crystal & space group & theory & result \\
\hline
Ba3MgGe2O8 & P-3 & r2SCAN shifted to the HSE06 gap & onset of direct absorption at 1 per μm 5.95 eV; calculated onset above band gap 0.22 eV; onset of direct absorption at 10 per μm 6.67 eV; direct absorption at 589 nm 0.00 per μm; efficiency of an ideal solar cell 0.5 μm thick by direct absorption 0.0 % \\
Ag3ZrBr2Cl6 & C2/m & r2SCAN+rVV10 & resistivity times mean free path along worst axis 79.3 ×10⁻¹⁶ Ω m² \\
Cs2Hg2SnCl4 & I4/mmm & r2SCAN+rVV10 & absorption of a small sphere in water (400 to 700 nm) 23 μm²/μm³; absorption of a small sphere in water (700 to 1350 nm) 0.82 μm²/μm³ \\
KNaGeF$_{6}$ & No. 62 & r²SCAN & electron mass (along b) 0.64 m_e; electron mass (along a) 0.66 m_e; electron mass (along c) 0.69 m_e \\
HfTi$_{2}$ & No. 63 & r²SCAN & states at the Fermi level per eV per atom of its element (Hf 5d) 0.53; states at the Fermi level per eV per atom of its element (Ti 3d) 0.92 \\
C$_{5}$H$_{4}$O$_{2}$N$_{2}$ & No. 4 & r2SCAN+rVV10 & shear modulus 8.8 GPa; Young's modulus 22.4 GPa; Poisson ratio 0.28; density 1.70 g/cm³; hydrostatic bulk modulus 15.0 GPa; universal anisotropy index 9.6 \\
Pd9AuBi2 & P4/mmm & r²SCAN & unscreened plasma energy of free electrons 2.57 eV; least unscreened plasma energy over polarisations 2.33 eV; plasmonic quality −ε1/ε2 at 633 nm 0.26; sunlight absorbed by an opaque piece 34 %; daylight through a 10 nm film 16 %; width of hyperbolic range 0.00 eV \\
V$_{2}$MnFe & No. 123 & r²SCAN & volume 13.3 Å³/atom \\
Sr$_{2}$SnBiP & No. 11 & r2SCAN shifted to the HSE06 gap+SOC & calculated onset above band gap 0.40 eV; onset of direct absorption at 10 per μm 1.54 eV; direct absorption at 589 nm 33 per μm; efficiency of an ideal solar cell 0.5 μm thick by direct absorption 8.4 % \\
Pb$_{9}$(ClO$_{4}$)$_{2}$F$_{16}$ & No. 148 & r2SCAN shifted to the HSE06 gap+SOC & refractive index at 589 nm (across c) 1.83; refractive index at 589 nm (along c) 1.82 \\
LaAu$_{5}$ & No. 216 & r²SCAN & nearest neighbours (Au–Au) 2.77 Å; nearest neighbours (La–Au) 3.27 Å \\
Li$_{2}$MnNpO$_{6}$ & No. 1 & r2SCAN+U & mean Bader basin volume (Li) 3.1 Å³; mean Bader basin volume (Mn) 8.2 Å³; mean Bader basin volume (Np) 13.1 Å³; mean Bader basin volume (O) 13.7 Å³ \\